Calculated properties

monoclinic Hg2As3Br [C2/c, no. 15] by r2SCAN+rVV10 -> density 7.68 g/cm³, energy above competing phases -33 meV/atom, cohesive energy 2.23 eV/atom
tetragonal LaSi2 [P42/mmc, no. 131] by r2SCAN -> density 4.97 g/cm³, energy above competing phases 16 meV/atom, states at Fermi level 0.49 per eV per atom; vs experiment: LaSi2 (tetragonal, I41/amd): density 5.14 g/cm³ (theoretical density)
orthorhombic LiMn5Au3 [Amm2, no. 38] by r2SCAN -> density 10.33 g/cm³, cohesive energy 3.45 eV/atom, states at Fermi level 0.225 per eV per atom
tetragonal Ta11W3Pd2Se2 [P4mm, no. 99] by r2SCAN+rVV10 -> formation energy -0.3 eV/atom
orthorhombic KCN [Pmmn, no. 59] by r2SCAN -> shear modulus 6 GPa, Young's modulus 16 GPa
cubic TiMnPdAl [F-43m, no. 216] by r2SCAN -> bulk modulus 122 GPa
Zn2(AsO4)(OH) [P-1] by r2SCAN+rVV10 -> computed band gap 3.1 eV
MnAl2BO6 [P21] by r2SCAN+U -> largest atomic moment 3.22 μB, magnetisation 0.00 T, lead of parallel spins over the best other order -18 meV per magnetic atom